Calculated properties

clean Si-Co-Si trilayer-terminated CoSi2(111), surface Si atom (bonded to 3 Co and 3 Si, and to O of the adsorbate; 0.1 Å below the adsorbate-free surface's top heavy atom) beside intact adsorbed tBuOH, adsorbate coverage of 0.91 per nm² / r²SCAN+rVV10 / shortest bond length Si-Co: 2.27 Å / longest bond length Si-Co: 2.30 Å / shortest bond length Si-Si: 2.57 Å / longest bond length Si-Si: 2.60 Å / bond length Si-O (to the adsorbate): 1.88 Å